formula & case & functional & remark & result \\
\hline
non-crystalline SiO2 with 1 mol of OH per 6 mol of Si (simulation cell Si36O75H6) & one NH3 molecule, most stable site in a single supercell, center 2.52 Å from the nearest unperturbed host atom, shortest guest–host distance d(N–H) = 1.65 Å, static & r2SCAN+rVV10 & the glass is a bond-switching model & guest harm. vib. freq. (7th highest, glass fixed) 510 cm⁻¹; guest harm. vib. freq. (8th highest, glass fixed) 480 cm⁻¹; guest harm. vib. freq. (9th highest, glass fixed) 240 cm⁻¹; guest harm. vib. freq. (10th highest, glass fixed) 200 cm⁻¹; guest harm. vib. freq. (11th highest, glass fixed) 180 cm⁻¹; guest harm. vib. freq. (12th highest, glass fixed) 160 cm⁻¹ \\
normal-density amorphous SiO2 generated by bond switching & one Kr atom, most stable site in a single supercell, center 2.85 Å from the nearest unperturbed host atom, shortest guest–host distance d(Kr–O) = 3.00 Å, static & r2SCAN+rVV10 & the glass is a bond-switching model & harmonic vibrational frequency of the guest's highest mode with the glass atoms frozen 100 cm⁻¹; 2nd largest harmonic wavenumber of the guest species with the host immobilized 50 cm⁻¹; ω_harm of the guest (3rd highest mode, fixed host) 40 cm⁻¹ \\
amorphous SiBCN with 8% H (modelled as Si28B24N54C8H10) & one Ar atom, at one cell's lowest site, centred 2.57 Å from the nearest atom of the undisturbed glass, closest contact Ar to H 2.59 Å, at rest & r2SCAN+rVV10 & the glass is a bond-switching model & harmonic vibrational frequency of the guest's highest mode with the glass atoms frozen 150 cm⁻¹; 2nd largest harmonic wavenumber of the guest species with the host immobilized 100 cm⁻¹; ω_harm of the guest (3rd highest mode, fixed host) 60 cm⁻¹ \\
threefold-coordinated (sp²) amorphous BN & one N2 molecule, most stable site in a single supercell, center 3.13 Å from the nearest unperturbed host atom, shortest guest–host distance d(N–B) = 2.97 Å, static & r2SCAN+rVV10 & the glass is a bond-switching model; for the intact gas, which may also react with the glass & harmonic vibrational frequency of the guest's highest mode with the glass atoms frozen 2470 cm⁻¹; 2nd largest harmonic wavenumber of the guest species with the host immobilized 150 cm⁻¹; ω_harm of the guest (3rd highest mode, fixed host) 130 cm⁻¹; guest harm. vib. freq. (4th highest, glass fixed) 90 cm⁻¹; guest harm. vib. freq. (5th highest, glass fixed) 80 cm⁻¹; guest harm. vib. freq. (6th highest, glass fixed) 50 cm⁻¹ \\
fluorosilicate glass (SiOF) with 7% F (modelled as Si36F8O68) & one NH3 molecule, at one cell's bottleneck, centred 2.26 Å from the nearest atom of the undisturbed glass, closest contact H to O 2.19 Å, at the transition state & r2SCAN+rVV10 & the glass is a bond-switching model; a lower path may be missing & harmonic vibrational frequency of the guest's highest mode with the glass atoms frozen 3600 cm⁻¹; 2nd largest harmonic wavenumber of the guest species with the host immobilized 3580 cm⁻¹; ω_harm of the guest (3rd highest mode, fixed host) 3450 cm⁻¹; guest harm. vib. freq. (4th highest, glass fixed) 1650 cm⁻¹; guest harm. vib. freq. (5th highest, glass fixed) 1630 cm⁻¹; guest harm. vib. freq. (6th highest, glass fixed) 1120 cm⁻¹ \\
hydrogenated silicon nitride glass (SiN:H, H atomic fraction 20%) represented by Si44N62H26 & one CH4 molecule, at one cell's bottleneck, in a ring of 6 Si and 6 N atoms, centred 1.77 Å from the nearest atom of the undisturbed glass, closest contact H to H 1.62 Å, at the transition state & r2SCAN+rVV10 & the glass is a bond-switching model & harmonic vibrational frequency of the guest's highest mode with the glass atoms frozen 3340 cm⁻¹; 2nd largest harmonic wavenumber of the guest species with the host immobilized 3240 cm⁻¹; ω_harm of the guest (3rd highest mode, fixed host) 3210 cm⁻¹; guest harm. vib. freq. (4th highest, glass fixed) 3080 cm⁻¹; guest harm. vib. freq. (5th highest, glass fixed) 1580 cm⁻¹; guest harm. vib. freq. (6th highest, glass fixed) 1530 cm⁻¹ \\
SiOCN glass (H atomic fraction 11%, model stoichiometry Si40O40N18C10H14) & one Ar atom, most stable site in a single supercell, center 2.78 Å from the nearest unperturbed host atom, shortest guest–host distance d(Ar–H) = 2.78 Å, static & r2SCAN+rVV10 & the glass is a bond-switching model & harmonic vibrational frequency of the guest's highest mode with the glass atoms frozen 70 cm⁻¹; 2nd largest harmonic wavenumber of the guest species with the host immobilized 40 cm⁻¹; ω_harm of the guest (3rd highest mode, fixed host) 30 cm⁻¹ \\
amorphous silicon oxycarbide with 9% C and no H (modelled as Si42C10O64) & one CO molecule, at one cell's bottleneck, in a ring of 6 Si, 1 C and 5 O atoms, centred 1.78 Å from the nearest atom of the undisturbed glass, closest contact C to O 2.30 Å, at the transition state & r2SCAN+rVV10 & the glass is a bond-switching model; for the intact gas, which may also react with the glass & harmonic vibrational frequency of the guest's highest mode with the glass atoms frozen 2070 cm⁻¹; 2nd largest harmonic wavenumber of the guest species with the host immobilized 400 cm⁻¹; ω_harm of the guest (3rd highest mode, fixed host) 330 cm⁻¹; guest harm. vib. freq. (4th highest, glass fixed) 290 cm⁻¹; guest harm. vib. freq. (5th highest, glass fixed) 260 cm⁻¹ \\
porous low-k organosilicate glass (SiCOH) with two methyl groups per three Si atoms (simulated as Si27C18O45H54) & one CH4 molecule, solute at rest in its lowest-energy site in one amorphous cell, centred 2.91 Å from the nearest atom of the solute-free host, minimum solute–host separation r(H–H) = 2.51 Å & r2SCAN+rVV10 & the glass is a bond-switching model & guest harm. vib. freq. (13th highest, glass fixed) 90 cm⁻¹ \\
amorphous Si28B6P4O75 (BPSG, 3 B : 2 P : 14 Si) & one NO molecule, solute at rest in its lowest-energy site in one amorphous cell, centred 3 Å from the nearest atom of the solute-free host, minimum solute–host separation r(O–O) = 2.86 Å & r2SCAN+rVV10 & the glass is a bond-switching model; the search can miss sites where the gas takes an electron or reacts & harmonic vibrational frequency of the guest's highest mode with the glass atoms frozen 1990 cm⁻¹; 2nd largest harmonic wavenumber of the guest species with the host immobilized 170 cm⁻¹; ω_harm of the guest (3rd highest mode, fixed host) 130 cm⁻¹; guest harm. vib. freq. (4th highest, glass fixed) 120 cm⁻¹; guest harm. vib. freq. (5th highest, glass fixed) 100 cm⁻¹; guest harm. vib. freq. (6th highest, glass fixed) 90 cm⁻¹ \\
amorphous TiO2 & one H2O molecule, at one cell's bottleneck, in a ring of 5 Ti and 5 O atoms, centred 1.4 Å from the nearest atom of the undisturbed glass, closest contact H to O 1.41 Å, at the transition state & r2SCAN+rVV10 & a learned potential made the glass; bonds of the glass change; for the intact gas, which may also react with the glass & guest harm. vib. freq. (7th highest, glass fixed) 510 cm⁻¹; guest harm. vib. freq. (8th highest, glass fixed) 340 cm⁻¹ \\
amorphous HfO2 & one N2 molecule, at one cell's lowest site, centred 1.87 Å from the nearest atom of the undisturbed glass, closest contact N to O 2.36 Å, at rest & r2SCAN+rVV10 & a learned potential made the glass; bonds of the glass change; for the intact gas, which may also react with the glass & harmonic vibrational frequency of the guest's highest mode with the glass atoms frozen 2450 cm⁻¹; 2nd largest harmonic wavenumber of the guest species with the host immobilized 390 cm⁻¹; ω_harm of the guest (3rd highest mode, fixed host) 340 cm⁻¹; guest harm. vib. freq. (4th highest, glass fixed) 270 cm⁻¹; guest harm. vib. freq. (5th highest, glass fixed) 240 cm⁻¹; guest harm. vib. freq. (6th highest, glass fixed) 160 cm⁻¹ \\